Zr3Sn [Fm-3m], neutral Sn-on-Zr antisite (next to 8 Zr), 32-atom cell
functional: PBEsol
mean outward relaxation of the nearest neighbours around the defect: -0.043 Å
largest host-atom relaxation distance: 0.137 Å